Within EAM (force field), CuCo3Ni2 [Amm2, #38] is found to have a G_H of 68.57 GPa, a Hill-averaged Young's modulus of 181.1 GPa, a Poisson's ratio (Hill) of 0.321, a v_L (polycrystal) of 5.418 km/s, a transverse sound velocity v_t of the polycrystalline aggregate of 2.783 km/s and a Debye temperature derived from elastic moduli of 415.0 K.
CaSc2TiP4 [P2/m] was studied in MACE-MPA-0 (machine-learned potential), where its G_H equals 57.67 GPa, its Hill-averaged Young's modulus equals 141.4 GPa, its Poisson's ratio (Hill) equals 0.226, its v_L (polycrystal) equals 7.035 km/s, its transverse sound velocity v_t of the polycrystalline aggregate equals 4.187 km/s and its Debye temperature derived from elastic moduli equals 516.8 K.
Co2NbGe2 [P4/mbm, #127] was studied in SevenNet-l3i5 (machine-learned potential), where its G_H equals 57.01 GPa, its Hill-averaged Young's modulus equals 155.2 GPa, its elastic tensor component C11 equals 326.9 GPa, its elastic tensor component C12 equals 164.7 GPa, its elastic tensor component C13 equals 118.2 GPa and its elastic tensor component C33 equals 249.6 GPa.
ZrMoN2 [R-3m, #166] was studied in MACE-MPA-0 (machine-learned potential), where its G_H equals 69.41 GPa, its Hill-averaged Young's modulus equals 188.8 GPa, its elastic tensor component C11 equals 322.4 GPa, its elastic tensor component C12 equals 179.4 GPa, its elastic tensor component C13 equals 187.9 GPa and its elastic tensor component C33 equals 272.7 GPa.